a free-standing (100) film of 12 cation layers cut from rock salt (Fm-3m) ZnO, bare by r2SCAN+rVV10 (remark: not checked against measurements) -> surface stress f along the 3.01 Å cell axis (f > 0 for tension) 4.28 N/m, τ⊥ (surface stress normal to the 3.01 Å cell edge, tension positive) 4.27 N/m, shear surface stress along the 3.01 Å cell edge (absolute value) 0.00 N/m